Simulation summary

When the gas-phase dissociative ionization e⁻ + AlMe2Ph → AlMe2⁺ + Ph + 2 e⁻ is calculated with r²SCAN-D4//ωB97X-D3(BJ) (remark: not checked against measurements), the 0 K thermochemical threshold energy is 9.97 eV.